First-principles data

Task: estimate the HSE06+BSE result for AlBiO$_{3}$ (space group P4mm) (under 20 GPa pressure).
Answer: refractive index at 589 nm with excitons 2.676

Q: What does HSE06+BSE give for CaO$_{4}$Sr$_{3}$ (space group Cmmm)?
A: The refractive index at 589 nm with excitons is 1.986.

Q: What does HSE06+BSE give for SrCaSSe (space group R3m)?
A: The refractive index at 589 nm with excitons is 2.468.

Task: estimate the HSE06+BSE result for At$_{3}$CsRb$_{2}$ (space group P$\bar{3}$m1) ((0001)-plane biaxial strain: +1%, cell clamped out of plane).
Answer: refractive index at 589 nm with excitons 2.050

Task: estimate the HSE06+BSE result for chalcopyrite zinc silicon nitride.
Answer: refractive index at 589 nm with excitons 2.316
As measured, ZnSiN2 (Pna21) has a refractive index of 2.18 (film, at 676.4 nm, in the basal plane, TM guided mode, assumed to be n_y).

Task: estimate the HSE06+BSE result for Mg3Zn2O5 (space group Immm).
Answer: refractive index at 589 nm with excitons 1.961

Q: What does G0W0+BSE give for Al$_{2}$GaInN$_{4}$ (space group C2/m) (under 7.5 GPa pressure)?
A: The refractive index at 589 nm with excitons is 2.465.

Q: What does G0W0+BSE give for CaGa$_{4}$O$_{10}$Pb$_{3}$ (space group P1)?
A: The refractive index at 589 nm with excitons is 2.344.

Q: What does HSE06+BSE give for AsBiO$_{6}$RaSr (space group R3)?
A: The refractive index at 589 nm with excitons is 2.443.

Task: estimate the G0W0+BSE result for BaN$_{2}$Si (space group I$\bar{4}$2d) (+2.4% isotropic strain within the (110) plane).
Answer: refractive index at 589 nm with excitons 2.543

Q: What does HSE06+BSE give for Ge$_{2}$N$_{2}$O (space group Cmc2$_{1}$)?
A: The refractive index at 589 nm with excitons is 2.026.
In experiments on Ge2N2O (phase not stated), the refractive index is 1.8 (film, GeO2 layer nitrided by long ammonia anneal).

Q: What does HSE06+BSE give for zinc-blende BeS (space group F-43m) (+2% uniaxial strain along [110], other dimensions held)?
A: The refractive index at 589 nm with excitons is 2.495.

Q: What does HSE06+BSE give for zinc blende magnesium selenide ((111)-plane biaxial strain: +2.4%, cell clamped out of plane)?
A: The refractive index at 589 nm with excitons is 2.484.
As measured, unstrained MgSe (phase not stated) has a refractive index of 2.42 (at 589 nm).

Task: estimate the HSE06+BSE result for BiK$_{2}$S$_{3}$SeY (space group Pm) (cell parameters taken from YTl$_{2}$BiSeS$_{3}$).
Answer: refractive index at 589 nm with excitons 2.921

Task: estimate the HSE06+BSE result for CsAlO$_{2}$ (caesium aluminate) (space group I$\bar{4}$2d) (cell parameters taken from RbAlO$_{2}$).
Answer: refractive index at 589 nm with excitons 1.866

Task: estimate the HSE06+BSE result for GeS$_{5}$Sr$_{4}$ (space group I4) (under 2 GPa pressure).
Answer: refractive index at 589 nm with excitons 2.636

Task: estimate the HSE06+BSE result for SrAl$_{2}$O$_{4}$ (strontium monoaluminate) (space group Pnma).
Answer: refractive index at 589 nm with excitons 1.844
In the lab, SrAl2O4 (P21) shows a refractive index of 1.663 (at 589 nm, greatest principal value).

Q: What does G0W0+BSE give for Mg2SSe (space group R-3m) (+0.5% biaxial strain in the (0001) plane)?
A: The refractive index at 589 nm with excitons is 2.566.

Q: What does HSE06+BSE give for CaH$_{6}$Mg$_{2}$ (space group P4/mmm) (cell parameters taken from SrMg$_{2}$H$_{6}$)?
A: The refractive index at 589 nm with excitons is 2.112.

Task: estimate the HSE06+BSE result for AlGaN$_{2}$ (space group P3m1).
Answer: refractive index at 589 nm with excitons 2.312

Task: estimate the HSE06+BSE result for SrAl2S4 (space group I422).
Answer: refractive index at 589 nm with excitons 2.347

Q: What does HSE06+BSE give for AlInO$_{7}$Si$_{2}$ (space group C2)?
A: The refractive index at 589 nm with excitons is 1.846.

Task: estimate the HSE06+BSE result for BaHfLi$_{2}$O$_{4}$ (space group I$\bar{4}$2m) (cell parameters taken from Li$_{2}$BaTiO$_{4}$).
Answer: refractive index at 589 nm with excitons 1.999

Q: What does G0W0+BSE give for AgBO2 (space group C2/m)?
A: The refractive index at 589 nm with excitons is 1.944.